Calculated properties

Task: estimate the WC result for Pb₂Si₂GeC₃ (Amm2, #38) (remark: doubtful: it includes the strain energy of another functional's geometry).
Answer: mixing energy relative to PbSiGe₂ and PbSiC₂ in the Amm2 structure 26.34 meV per atom

Task: estimate the GGA-PBEsol result for Co₃GaAl₂ (P4/mmm, #123).
Answer: D(E) averaged from about 0.2 eV below to about 0.2 eV above EF 0.556 states/eV per atom, VRH shear modulus G 109.1 GPa, Young's modulus E in the Hill approximation 276.2 GPa, C11 291.7 GPa, C12 150.8 GPa and C13 147.5 GPa

Task: estimate the HSE06 result for a Cu₂CdIn₂Se₅(010) slab (Cm, #8) (4.1 Å thick layer).
Answer: theoretical direct band gap 1.812 eV

Q: What does BEEF-vdW give for Bi_Sb in Cu₅Sb (C2/m, #12) (1 of 6 replaced) (remark: doubtful: it includes the strain energy of another functional's geometry)?
A: The substitution energy is 0.7 eV.